First-principles data

formula  case  theory  remark  static dielectric constant along a  static ε_r along b  static dielectric constant along c
Ruddlesden–Popper (RP) compound Ca5Hf4O13  zero stress, Cmc2_1, axes of the ideal Ruddlesden-Popper cell with a ≤ b, single-domain, 0 K, clamped strain  DFT (PBEsol)  not checked against measurements  24.2  24.2  25.7